CaIn₂TiO₆ [Pc] | r2SCAN | density 5.68 g/cm³ | energy above competing phases 45 meV/atom | cohesive energy 5.46 eV/atom
TaF [Pm3̄m] | r2SCAN | density 11.71 g/cm³ | energy above competing phases 1150 meV/atom | cohesive energy 5.36 eV/atom | states at Fermi level 0.56 per eV per atom
Mn₅PtAs₂ [Amm2] | r2SCAN+rVV10 | density 8.25 g/cm³ | energy above competing phases 40 meV/atom | cohesive energy 4.13 eV/atom | states at Fermi level 0.37 per eV per atom
MgMn₂N₂ [C2/m] | r2SCAN | density 5.14 g/cm³ | energy above competing phases -6 meV/atom | cohesive energy 4.25 eV/atom | states at Fermi level 0.23 per eV per atom
ZnAl₂SiO₆ [P2₁/c] | r2SCAN | density 4.01 g/cm³ | energy above competing phases 72 meV/atom | cohesive energy 5.90 eV/atom
Zn3SnO5 [Pmn21] | r2SCAN+rVV10 | density 6.26 g/cm³ | energy above competing phases 14 meV/atom | cohesive energy 4.28 eV/atom
Co₂Ni₄B [Pbcm] | r2SCAN | density 8.69 g/cm³ | energy above competing phases 78 meV/atom | cohesive energy 4.96 eV/atom | states at Fermi level 0.74 per eV per atom
NaPb₃PmO₅ [P1̄] | r2SCAN | density 7.24 g/cm³ | energy above competing phases 10 meV/atom
In₃C [P2₁/c] | r2SCAN | density 6.53 g/cm³ | cohesive energy 3.67 eV/atom | states at Fermi level 0.34 per eV per atom
Mg₂Fe₂O₅ [P3̄m1] | r2SCAN | density 4.06 g/cm³ | energy above competing phases 90 meV/atom | cohesive energy 5.18 eV/atom
CoAs [P4/nmm] | r2SCAN+rVV10 | density 6.33 g/cm³ | cohesive energy 4.03 eV/atom | states at Fermi level 0.349 per eV per atom [expt.: CoAs (orthorhombic, Pnma): density = 8.22 g/cm³ (298 K)]
Sc₄MoN₄ [I4/m] | r2SCAN | density 5.01 g/cm³ | energy above competing phases 257 meV/atom | cohesive energy 6.22 eV/atom | states at Fermi level 0.33 per eV per atom
Ti₅Si₃ [I4/mcm] | r2SCAN | density 4.37 g/cm³ | energy above competing phases 47 meV/atom | cohesive energy 5.43 eV/atom | states at Fermi level 0.68 per eV per atom [expt.: Ti5Si3 (P63/mcm): density = 4.32 g/cm³ (pycnometry)]
V₂OS₃ [P2₁/m] | r2SCAN+rVV10 | density 3.52 g/cm³ | energy above competing phases 95 meV/atom | cohesive energy 5.04 eV/atom | states at Fermi level 0.16 per eV per atom
RbCaSb [P4/nmm] | r2SCAN+rVV10 | density 3.40 g/cm³ | energy above competing phases -85 meV/atom | cohesive energy 2.94 eV/atom
ZrNb₃Mn₈ [P4̄m2] | r2SCAN | density 7.43 g/cm³ | energy above competing phases 29 meV/atom | cohesive energy 4.28 eV/atom | states at Fermi level 0.78 per eV per atom
Y₂TaTe₅ [P1̄] | r2SCAN+rVV10 | density 6.34 g/cm³ | energy above competing phases 96 meV/atom | cohesive energy 4.81 eV/atom | states at Fermi level 0.14 per eV per atom
Ni₂Pd₃Cu₂Ag [P4̄m2] | r2SCAN | density 10.42 g/cm³ | energy above competing phases 107 meV/atom | cohesive energy 4.01 eV/atom | states at Fermi level 0.73 per eV per atom
FeSnAs [P2₁3] | r2SCAN+rVV10 | density 6.90 g/cm³ | energy above competing phases 245 meV/atom | cohesive energy 3.66 eV/atom | states at Fermi level 0.43 per eV per atom
InGa₂Ge₃ [Ama2] | r2SCAN | density 5.75 g/cm³ | energy above competing phases 52 meV/atom | cohesive energy 3.23 eV/atom | states at Fermi level 0.22 per eV per atom
BeTl₂GeSb₄ [I4̄] | r2SCAN | density 6.60 g/cm³ | energy above competing phases 84 meV/atom | cohesive energy 2.69 eV/atom | states at Fermi level 0.03 per eV per atom
CuCdSbSe3 [Cc] | r2SCAN+rVV10 | density 5.99 g/cm³ | cohesive energy 3.07 eV/atom
Ru2AgGe [P1] | r2SCAN | density 10.64 g/cm³ | energy above competing phases 75 meV/atom | cohesive energy 4.90 eV/atom | states at Fermi level 0.49 per eV per atom
AgAu₂NpSe₆ [C2/m] | r2SCAN+rVV10 | density 8.53 g/cm³ | energy above competing phases 142 meV/atom | cohesive energy 3.62 eV/atom | states at Fermi level 0.33 per eV per atom
La₅Mn₃N₈ [Cmcm] | r2SCAN | density 6.66 g/cm³ | energy above competing phases 7 meV/atom | cohesive energy 5.46 eV/atom
Ni₂Pd₉AgTe₂ [P4/mmm] | r2SCAN | density 10.31 g/cm³ | energy above competing phases 48 meV/atom | cohesive energy 3.96 eV/atom | states at Fermi level 0.38 per eV per atom
Sr₂YSnN₃ [P2₁/m] | r2SCAN | density 5.38 g/cm³ | energy above competing phases 148 meV/atom | cohesive energy 4.54 eV/atom
Fe2O2(OH)2·H2O [P21] | r2SCAN+U+rVV10 | density 3.86 g/cm³ | energy above competing phases 32 meV/atom
Hf₂TaC [P2₁/m] | r2SCAN | density 13.64 g/cm³ | energy above competing phases 46 meV/atom | cohesive energy 7.61 eV/atom | states at Fermi level 0.73 per eV per atom
Cu₃MoO₆ [C2/c] | r2SCAN | density 5.62 g/cm³ | energy above competing phases 87 meV/atom | cohesive energy 4.65 eV/atom
FeBSe₃ [C2/m] | r2SCAN+rVV10 | density 4.54 g/cm³ | energy above competing phases 140 meV/atom | cohesive energy 4.03 eV/atom | states at Fermi level 0.14 per eV per atom
RbSr₂AsI₂ [C2/m] | r2SCAN | density 4.03 g/cm³ | cohesive energy 3.23 eV/atom